TaMoCo4 (F-43m, #216) by r²SCAN (remark: doubtful: a missing or small moment may come from starting with too little spin, or none) => cell volume per atom 12.0 Å3/atom